First-principles data

When the junction between InxAl1−xSb (x = 0.8125) and indium antimonide, coherently strained to (001)-oriented InSb is calculated with HSE06 with spin–orbit coupling, the band offset CBM(second layer) − CBM(first layer) is -0.191 eV, the band offset VBM(first layer) − VBM(second layer) is -0.040 eV, the theoretical band gap Eg of the first layer is 0.309 eV and the theoretical band gap Eg of the second layer is 0.077 eV.
When the junction between InAs1−xSbx (x = 0.125) and InAs1−xSbx (x = 0.5), coherently strained to (001)-oriented InAs is calculated with HSE06 with spin–orbit coupling, the band offset CBM(second layer) − CBM(first layer) is 0.288 eV, the band offset VBM(first layer) − VBM(second layer) is -0.350 eV, the theoretical band gap Eg of the first layer is 0.136 eV and the theoretical band gap Eg of the second layer is 0.074 eV.
When the junction between InxAl1−xP (x = 0.9375) and InxGa1−xAs (x = 0.5625), coherently strained to (001)-oriented InP is calculated with HSE06 with spin–orbit coupling, the band offset CBM(second layer) − CBM(first layer) is -0.413 eV, the band offset VBM(first layer) − VBM(second layer) is -0.469 eV, the theoretical band gap Eg of the first layer is 1.483 eV and the theoretical band gap Eg of the second layer is 0.601 eV.
We ran HSE06 with spin–orbit coupling on the junction between ZnS1−xSex (x = 0.6875) and zinc selenide, coherently strained to (001)-oriented ZnS0.3125Se0.6875 and found that its band offset CBM(second layer) − CBM(first layer) is -0.033 eV, its band offset VBM(first layer) − VBM(second layer) is -0.196 eV, its theoretical band gap Eg of the first layer is 2.560 eV and its theoretical band gap Eg of the second layer is 2.331 eV.
We ran HSE06 with spin–orbit coupling on the junction between ZnS1−xSex (x = 0.125) and zinc sulfide, coherently strained to (001)-oriented ZnS and found that its band offset CBM(second layer) − CBM(first layer) is 0.031 eV, its band offset VBM(first layer) − VBM(second layer) is 0.177 eV, its theoretical band gap Eg of the first layer is 3.180 eV and its theoretical band gap Eg of the second layer is 3.388 eV.
When the junction between AlxGa1−xAs (x = 0.1875) and AlxGa1−xAs (x = 0.625), coherently strained to (001)-oriented GaAs is calculated with HSE06 with spin–orbit coupling, the band offset CBM(second layer) − CBM(first layer) is 0.167 eV, the band offset VBM(first layer) − VBM(second layer) is 0.254 eV, the theoretical band gap Eg of the first layer is 1.534 eV and the theoretical band gap Eg of the second layer is 1.955 eV.
When PbHf0.25Ti0.75O3/Ba0.5Sr0.5Zr0.25Ti0.75O3 on SrTiO3(001) is calculated with a dielectric-dependent hybrid with spin–orbit coupling (remark: this method failed a lab check: barrier for electrons), the band offset CBM(second layer) − CBM(first layer) is -0.044 eV.
We ran HSE06 with spin–orbit coupling on the junction between ZnxCd1−xS (x = 0.3125) and zinc selenide, coherently strained to (001)-oriented GaAs and found that its band offset CBM(second layer) − CBM(first layer) is 0.566 eV, its band offset VBM(first layer) − VBM(second layer) is -0.601 eV, its theoretical band gap Eg of the first layer is 2.353 eV and its theoretical band gap Eg of the second layer is 2.318 eV.
We ran a dielectric-dependent hybrid with spin–orbit coupling on the junction between lead hafnate and barium stannate, coherently strained to (001)-oriented PbHfO3 (remark: this method failed a lab check: barrier for electrons) and found that its band offset CBM(second layer) − CBM(first layer) is -1.518 eV.
When Al0.125Ga0.875As0.5625Sb0.4375/In0.125Al0.875As0.5625Sb0.4375 on InP(001) is calculated with HSE06 with spin–orbit coupling, the band offset CBM(second layer) − CBM(first layer) is 0.378 eV, the band offset VBM(first layer) − VBM(second layer) is 0.335 eV, the theoretical band gap Eg of the first layer is 0.843 eV and the theoretical band gap Eg of the second layer is 1.556 eV.
When the junction between CdxMg1−xS (x = 0.125) and ZnxMg1−xSe (x = 0.9375), coherently strained to (110)-oriented GaAs is calculated with HSE06 with spin–orbit coupling, the band offset CBM(second layer) − CBM(first layer) is -0.325 eV, the band offset VBM(first layer) − VBM(second layer) is -1.358 eV, the theoretical band gap Eg of the first layer is 4.055 eV and the theoretical band gap Eg of the second layer is 2.373 eV.
When the junction between yttrium scandate and lanthanum gallate, coherently strained to (001)-oriented SrTiO3 is calculated with a dielectric-dependent hybrid with spin–orbit coupling (remark: this method failed a lab check: barrier for electrons), the band offset CBM(second layer) − CBM(first layer) is -1.107 eV.